Formula  Space group  System  Functional  Substitution energy E$_{sub}$ [eV]
MoAl$_5$  C2/c, #15  point defect $\mathrm{Sn_{Mo}}$, 1 in 6  PET-OMat-S (machine-learned potential)  3.67
chalcopyrite AgGaS2  I-42d  Ti substituting for Ga, 1 in 8  PET-OMat-S (machine-learned potential)  -0.99